Crystal	System	Theory	Remark	Result
unfunctionalized GaN(10-10)	ordered monolayer of the phosphonic acid C18H39O3P (R-PO(OH)2 → RPO3H* + H*, R = octadecyl, H* on a surface anion)	optB88-vdW on rev-vdW-DF2 geometries	not checked against measurements; a small difference, which magnifies errors; at one density or more, protons moved, so the layer isn't quite the equation's product	reaction energy per added molecule (on going from 2.43 to 3.04 per nm², negative if favourable) -7.7 eV; reaction energy per added molecule (on going from 3.04 to 4.06 per nm², negative if favourable) -3.9 eV
bare monoclinic ZrO2(001)	ordered monolayer of the carboxylic acid C19H38O2 (R-COOH → RCOO* + H*, R = octadecyl, H* on a surface anion)	rev-vdW-DF2	not checked against measurements; the surface may rebuild to a lower form; a small difference, which magnifies errors; at one density or more, includes a rearrangement of the surface	reaction energy per added molecule (on going from 2.48 to 3.73 per nm², negative if favourable) -3.7 eV
bare monoclinic HfO2(001)	ordered monolayer of the thiol C6HF5S (R-SH → RS* + H*, R = pentafluorophenyl, H* on a surface anion)	r2SCAN+rVV10 on rev-vdW-DF2 geometries	not checked against measurements; the surface may rebuild to a lower form; a small difference, which magnifies errors; at one density or more, includes a rearrangement of the surface	reaction energy per added molecule (on going from 2.53 to 3.79 per nm², negative if favourable) -1.7 eV
unfunctionalized TiN(100)	ordered monolayer of the alcohol C8H18O (R-OH → RO* + ½ H2, R = octyl)	rev-vdW-DF2	not checked against measurements; a small difference, which magnifies errors	reaction energy per added molecule (on going from 3.20 to 3.74 per nm², negative if favourable) -2.4 eV; reaction energy per added molecule (on going from 3.74 to 4.48 per nm², negative if favourable) -1.7 eV
bare SnO2(110) in the rutile structure	ordered monolayer of the carboxylic acid C12H24O3 (R-COOH → RCOO* + H*, R = 11-hydroxyundecyl, H* on a surface anion)	optB88-vdW on rev-vdW-DF2 geometries	not checked against measurements; sensitive to the slab's thickness; a small difference, which magnifies errors	reaction energy per added molecule (on going from 2.33 to 3.11 per nm², negative if favourable) -3.3 eV
unfunctionalized AlN(10-10)	ordered monolayer of the phosphonic acid C11H23O3P (R-PO(OH)2 → RPO3H* + H*, R = undec-10-enyl, H* on a surface anion)	BEEF-vdW on rev-vdW-DF2 geometries	not checked against measurements; a small difference, which magnifies errors; at one density or more, protons moved, so the layer isn't quite the equation's product; at one density or more, the molecules pull a cation off the surface, and may etch it	reaction energy per added molecule (on going from 3.24 to 4.32 per nm², negative if favourable) -3.0 eV
bare RuAl(110)	ordered monolayer of the phosphonic acid C7H9O3P (R-PO(OH)2 → RPO3H* + ½ H2, R = benzyl)	optB88-vdW on rev-vdW-DF2 geometries	not checked against measurements; r2SCAN+rVV10's magnetism here may be an artefact; a small difference, which magnifies errors	reaction energy per added molecule (on going from 3.19 to 3.99 per nm², negative if favourable) -2.5 eV
4H-SiC(0001) with one OH on every top-layer Si atom	ordered monolayer of the aminosilane C10H17NSi (O-H* + R-SiMe2(NMe2) → O-SiMe2R* + HNMe2, R = phenyl)	r2SCAN+rVV10 on rev-vdW-DF2 geometries	not checked against measurements; on the hexagonally stacked one of this polytype's two terraces; a small difference, which magnifies errors; at one density or more, the reference surface relaxed to a lower form	reaction energy per added molecule (on going from 2.04 to 2.44 per nm², negative if favourable) 2.5 eV
pristine Ru(0001)	ordered monolayer of the thiol C18H38S (R-SH → RS* + ½ H2, R = octadecyl)	BEEF-vdW on rev-vdW-DF2 geometries	not checked against measurements; a small difference, which magnifies errors	reaction energy per added molecule (on going from 3.97 to 4.54 per nm², negative if favourable) -3.5 eV; reaction energy per added molecule (on going from 4.54 to 5.29 per nm², negative if favourable) -3.9 eV
pristine Pt(111)	ordered monolayer of the carboxylic acid C13H23F3O2 (R-COOH → RCOO* + ½ H2, R = 12,12,12-trifluorododecyl)	BEEF-vdW on rev-vdW-DF2 geometries	not checked against measurements; a small difference, which magnifies errors	reaction energy per added molecule (on going from 3.75 to 4.28 per nm², negative if favourable) 0.5 eV; reaction energy per added molecule (on going from 4.28 to 5.00 per nm², negative if favourable) 0.4 eV
bare rutile GeO2(110)	ordered monolayer of the alcohol C10H5F17O (R-OH → RO* + H*, R = 1H,1H,2H,2H-perfluorodecyl, H* on a surface anion)	optB88-vdW on rev-vdW-DF2 geometries	not checked against measurements; sensitive to the slab's thickness; a small difference, which magnifies errors	reaction energy per added molecule (on going from 2.24 to 2.80 per nm², negative if favourable) -3.0 eV
pristine Rh(111)	ordered monolayer of the carboxylic acid C12H24O2 (R-COOH → RCOO* + ½ H2, R = undecyl)	optB88-vdW on rev-vdW-DF2 geometries	not checked against measurements; a small difference, which magnifies errors	reaction energy per added molecule (on going from 4.02 to 4.60 per nm², negative if favourable) -2.1 eV; reaction energy per added molecule (on going from 4.60 to 5.36 per nm², negative if favourable) -2.0 eV
unfunctionalized NiAl(110)	ordered monolayer of the carboxylic acid C7HF5O2 (R-COOH → RCOO* + ½ H2, R = pentafluorophenyl)	optB88-vdW on rev-vdW-DF2 geometries	not checked against measurements; a small difference, which magnifies errors	reaction energy per added molecule (on going from 2.89 to 3.46 per nm², negative if favourable) -2.8 eV; reaction energy per added molecule (on going from 3.46 to 4.33 per nm², negative if favourable) -2.5 eV
bare WC(0001), ending in W	ordered monolayer of the thiol C6H6S (R-SH → RS* + ½ H2, R = phenyl)	BEEF-vdW on rev-vdW-DF2 geometries	not checked against measurements; a small difference, which magnifies errors; at one density or more, a ring has leant over, and binds through its carbons	reaction energy per added molecule (on going from 3.42 to 3.90 per nm², negative if favourable) -4.5 eV; reaction energy per added molecule (on going from 3.90 to 4.55 per nm², negative if favourable) -2.6 eV
bare TiO2(110) in the rutile structure	ordered monolayer of the carboxylic acid C13H10O2 (R-COOH → RCOO* + H*, R = biphenyl-4-yl, H* on a surface anion)	rev-vdW-DF2	not checked against measurements; sensitive to the slab's thickness; a small difference, which magnifies errors	reaction energy per added molecule (on going from 2.61 to 3.49 per nm², negative if favourable) -2.0 eV
pristine Al(111)	ordered monolayer of the phosphonic acid C18H39O3P (R-PO(OH)2 → RPO3* + H2, R = octadecyl)	r2SCAN+rVV10 on rev-vdW-DF2 geometries	not checked against measurements; a thicker slab binds a little more weakly; a small difference, which magnifies errors	reaction energy per added molecule (on going from 3.63 to 4.15 per nm², negative if favourable) -5.3 eV
bare CoSi2(111), ending in a Si-Co-Si trilayer	ordered monolayer of the carboxylic acid C9H18O2 (R-COOH → RCOO* + ½ H2, R = octyl)	rev-vdW-DF2	not checked against measurements; a small difference, which magnifies errors; at one density or more, includes a rearrangement of the surface	reaction energy per added molecule (on going from 4.10 to 5.47 per nm², negative if favourable) 1.4 eV
pristine Ta(110)	ordered monolayer of the carboxylic acid C8H8O2 (R-COOH → RCOO* + ½ H2, R = benzyl)	rev-vdW-DF2	not checked against measurements; a small difference, which magnifies errors; at one density or more, a carboxylate has bent over, and binds through its carbon too	reaction energy per added molecule (on going from 3.72 to 4.35 per nm², negative if favourable) -2.2 eV; reaction energy per added molecule (on going from 4.35 to 5.21 per nm², negative if favourable) -1.1 eV
bare hexagonal La2O3(0001)	ordered monolayer of the thiol C6H6S (R-SH → RS* + H*, R = phenyl, H* on a surface anion)	optB88-vdW on rev-vdW-DF2 geometries	not checked against measurements; a small difference, which magnifies errors; at one density or more, includes a rearrangement of the surface	reaction energy per added molecule (on going from 2.99 to 3.74 per nm², negative if favourable) -2.8 eV; reaction energy per added molecule (on going from 3.74 to 4.99 per nm², negative if favourable) -0.1 eV
pristine Ti(0001)	ordered monolayer of the amine C10H6F17N (R-NH2 → RNH2*, R = 1H,1H,2H,2H-perfluorodecyl)	optB88-vdW on rev-vdW-DF2 geometries	not checked against measurements; r2SCAN+rVV10's magnetism here may be an artefact; a small difference, which magnifies errors; at one density or more, without spin, though the layer may be magnetic	reaction energy per added molecule (on going from 2.25 to 2.69 per nm², negative if favourable) -2.9 eV; reaction energy per added molecule (on going from 2.69 to 3.37 per nm², negative if favourable) -2.1 eV
bare (010) facet of the β polymorph of Ga2O3	ordered monolayer of the alcohol C10H5F17O (R-OH → RO* + H*, R = 1H,1H,2H,2H-perfluorodecyl, H* on a surface anion)	r2SCAN+rVV10 on rev-vdW-DF2 geometries	not checked against measurements; the uncoated surface has a lower, rebuilt form; a small difference, which magnifies errors; at one density or more, includes a rearrangement of the surface	reaction energy per added molecule (on going from 1.46 to 2.91 per nm², negative if favourable) -2.6 eV
pristine Pd(111)	ordered monolayer of the phosphonic acid C6H7O3P (R-PO(OH)2 → RPO3H* + ½ H2, R = phenyl)	BEEF-vdW on rev-vdW-DF2 geometries	not checked against measurements; r2SCAN+rVV10's magnetism here may be an artefact; a small difference, which magnifies errors; at one density or more, without spin, though the layer may be magnetic	reaction energy per added molecule (on going from 3.81 to 4.36 per nm², negative if favourable) 1.2 eV; reaction energy per added molecule (on going from 4.36 to 5.09 per nm², negative if favourable) 0.9 eV
bare Cu(100)	ordered monolayer of the carboxylic acid C13H10O2 (R-COOH → RCOO* + ½ H2, R = biphenyl-4-yl)	r2SCAN+rVV10 on rev-vdW-DF2 geometries	not checked against measurements; a small difference, which magnifies errors	reaction energy per added molecule (on going from 3.94 to 4.51 per nm², negative if favourable) -2.1 eV; reaction energy per added molecule (on going from 4.51 to 5.26 per nm², negative if favourable) -1.5 eV
bare tetragonal SrTiO3(001), TiO2-ended	ordered monolayer of the carboxylic acid C5H10O2 (R-COOH → RCOO* + H*, R = butyl, H* on a surface anion)	rev-vdW-DF2	not checked against measurements; a small difference, which magnifies errors	reaction energy per added molecule (on going from 3.30 to 4.95 per nm², negative if favourable) -0.9 eV
bare wurtzite ZnO(10-10)	ordered monolayer of the phosphonic acid C6H6F9O3P (R-PO(OH)2 → RPO3H* + H*, R = 1H,1H,2H,2H-perfluorohexyl, H* on a surface anion)	r2SCAN+rVV10 on rev-vdW-DF2 geometries	not checked against measurements; a small difference, which magnifies errors	reaction energy per added molecule (on going from 1.99 to 2.39 per nm², negative if favourable) -3.7 eV; reaction energy per added molecule (on going from 2.39 to 2.98 per nm², negative if favourable) -4.3 eV
H–Ge(111) (one H on each surface Ge)	ordered monolayer of the alkyne C20H38 (Ge-H* + R-C≡CH → Ge-CH=CHR*, R = octadecyl)	r2SCAN+rVV10 on rev-vdW-DF2 geometries	not checked against measurements; a small difference, which magnifies errors	reaction energy per added molecule (on going from 3.61 to 4.81 per nm², negative if favourable) -3.8 eV
pristine Ag(111)	ordered monolayer of the alcohol C12H26O (R-OH → RO* + ½ H2, R = dodecyl)	BEEF-vdW on rev-vdW-DF2 geometries	not checked against measurements; a small difference, which magnifies errors	reaction energy per added molecule (on going from 3.97 to 4.63 per nm², negative if favourable) 0.2 eV; reaction energy per added molecule (on going from 4.63 to 5.56 per nm², negative if favourable) 1.6 eV
pristine Nb(110)	ordered monolayer of the carboxylic acid C11H5F17O2 (R-COOH → RCOO* + ½ H2, R = 1H,1H,2H,2H-perfluorodecyl)	r2SCAN+rVV10 on rev-vdW-DF2 geometries	not checked against measurements; a small difference, which magnifies errors; at one density or more, a carboxylate has bent over, and binds through its carbon too	reaction energy per added molecule (on going from 2.61 to 3.26 per nm², negative if favourable) -5.2 eV; reaction energy per added molecule (on going from 3.26 to 3.72 per nm², negative if favourable) -3.2 eV
hydroxyl-covered (0001) plane of α-phase Al2O3 with 15.3 × 10¹⁴ bridging OH groups per cm²	ordered monolayer of the silanetriol C6H7F9O3Si (O-H* + R-Si(OH)3 → O-Si(OH)2R* + H2O, R = 1H,1H,2H,2H-perfluorohexyl)	rev-vdW-DF2	not checked against measurements; the silanes aren't cross-linked; a small difference, which magnifies errors	reaction energy per added molecule (on going from 2.56 to 3.41 per nm², negative if favourable) -1.0 eV
pristine Au(111)	ordered monolayer of the phosphonic acid C11H25O4P (R-PO(OH)2 → RPO3H* + ½ H2, R = 11-hydroxyundecyl)	r2SCAN+rVV10 on rev-vdW-DF2 geometries	not checked against measurements; without the herringbone reconstruction; a small difference, which magnifies errors	reaction energy per added molecule (on going from 3.43 to 3.92 per nm², negative if favourable) -1.6 eV; reaction energy per added molecule (on going from 3.92 to 4.58 per nm², negative if favourable) -2.2 eV
pristine Re(0001)	ordered monolayer of the amine C6H7N (R-NH2 → RNH2*, R = phenyl)	optB88-vdW on rev-vdW-DF2 geometries	not checked against measurements; a small difference, which magnifies errors; at one density or more, not every molecule is bonded to the surface	reaction energy per added molecule (on going from 4.36 to 5.08 per nm², negative if favourable) -0.1 eV
pristine Ni(111)	ordered monolayer of the phosphonic acid C12H11O3P (R-PO(OH)2 → RPO3H* + ½ H2, R = biphenyl-4-yl)	optB88-vdW on rev-vdW-DF2 geometries	not checked against measurements; a small difference, which magnifies errors	reaction energy per added molecule (on going from 3.21 to 3.85 per nm², negative if favourable) -2.8 eV; reaction energy per added molecule (on going from 3.85 to 4.81 per nm², negative if favourable) -2.3 eV